DFT results

According to r²SCAN, CaP₆N₁₂H₄ in Cmce has an axial strain ε_a (%) at a volume strain of 1% of 0.29, a Δb/b (%) per 1% ΔV/V of 0.25 and a percent change in lattice parameter c per 1% change in volume of 0.46.